Computed values

crystal & space group & case & method & remark & result \\
\hline
In3GaSe4 & Pm & sheet, 2 layers & HSE03 & - & computed smallest direct gap 1.659 eV \\
willemite-II trisilicon tetranitride & - & neutral N monovacancy, 28-atom cell, Si-rich & MS2 & doubtful: it includes the strain energy of another functional's geometry & E$_{f}$ 3.79 eV \\